CdI2-type silicon disulfide, Nb atom occupying a Si lattice site, 1 in 9 by DFT-r2SCAN => calculated widest gap near the Fermi level 0.892 eV, calculated gap between filled and empty levels 0.000 eV
Cd₂Te₃Zn (space group Pm, monoclinic) by HSE12 => calculated widest gap near the Fermi level 1.919 eV, calculated gap between filled and empty levels 1.919 eV
Mg2Zn4S5Se (space group Cm) by M06-SX => calculated widest gap near the Fermi level 3.544 eV, calculated gap between filled and empty levels 3.544 eV
BK₂LiO₃ (space group C2, monoclinic) by optB88-vdW => calculated widest gap near the Fermi level 3.887 eV, calculated gap between filled and empty levels 3.887 eV
MgHgSn2P4 (space group I-4), As substituting for P, 1 in 16 by DFT-PBEsol => calculated widest gap near the Fermi level 0.478 eV, calculated gap between filled and empty levels 0.478 eV
AlBaFO₄Sr₂ (space group I4/mcm, tetragonal), In atom occupying a Sr lattice site, 1 in 8 by DFT-PBEsol => calculated widest gap near the Fermi level 2.710 eV, calculated gap between filled and empty levels 0.167 eV
Mg₂N₂Zn (space group C2/m, monoclinic), neutral Mg on the Zn site, 40-atom cell by DFT-HSE06 => calculated widest gap near the Fermi level 1.667 eV, calculated gap between filled and empty levels 1.667 eV
HgMgTe₄Zn₂ (space group I4̄, tetragonal) by r²SCAN+D3(BJ) => calculated widest gap near the Fermi level 1.351 eV, calculated gap between filled and empty levels 1.351 eV
Al₅As₂P₂Sb (space group Cm, monoclinic), Ge atom occupying a P lattice site (site 1 of 2), 1 in 10 by DFT-HSE06 => calculated widest gap near the Fermi level 1.280 eV, calculated gap between filled and empty levels 0.000 eV
wurtz-stannite CdCu₂S₄Si by DFT (LDA) => calculated widest gap near the Fermi level 1.058 eV, calculated gap between filled and empty levels 1.058 eV [measured: band gap 2.45 eV (orthorhombic)]
AtFPb, freestanding sheet by HSE03 => calculated widest gap near the Fermi level 2.303 eV, calculated gap between filled and empty levels 2.303 eV
cooperite (platinum monosulfide), Si atom occupying a S lattice site, 1 in 16 by DFT-HSE06 => calculated widest gap near the Fermi level 0.648 eV, calculated gap between filled and empty levels 0.501 eV, net spin moment of the cell 2 μB, largest spin moment on one atom 0.185 μB [measured: PtS (tetragonal, B17, P42/mmc): band gap 0.64 eV (polycrystal, thermal gap, p-type)]
copper aluminum telluride, freestanding sheet by HSEsol => calculated widest gap near the Fermi level 1.950 eV, calculated gap between filled and empty levels 1.950 eV
zinc tungstate (space group P2/c, monoclinic), Ga atom occupying a W lattice site, 25% Ga by DFT-PBEsol => calculated widest gap near the Fermi level 2.592 eV, calculated gap between filled and empty levels 0.000 eV
FPtS₄ (space group P1̄, triclinic) by HSE06+D3(BJ) => calculated widest gap near the Fermi level 2.438 eV, calculated gap between filled and empty levels 2.438 eV
Cd₃Hg₃Se₂Te₄ (space group P1, triclinic) by DFT-r2SCAN => calculated widest gap near the Fermi level 0.572 eV, calculated gap between filled and empty levels 0.572 eV